Computed values

[CCSD(T)//ωB97X-D3(BJ)] gas-phase EI fragmentation pathway PBr2 + e⁻ → PBr + Br⁺ + 2e⁻ (remark: not checked against measurements): minimum energy thermochemically required for the reaction at 0 K = 14.25 eV
[ωB97M-V//ωB97X-D3(BJ)] the gas-phase dissociative electron attachment e⁻ + Sn(NEtMe)4 → Sn(NEtMe)3 + NEtMe⁻ (remark: not checked against measurements): minimum energy thermochemically required for the reaction at 0 K = 1.92 eV